Simulation summary

At the r2SCAN level, an N dangling bond (backed by two Si) with Se in place of the N near the interface of nitrided SiO2 on Si(110) (at a depth of 0.2 Å in the Si from interface 2) (remark: one site in one model; the defect moves or rebonds away from this site; not checked against measurements) shows a passivation reaction energy (negative if exothermic) exchanging atoms with trigonal Se and N2 molecules (Fermi level at mid-gap of Si) of 0.96 eV.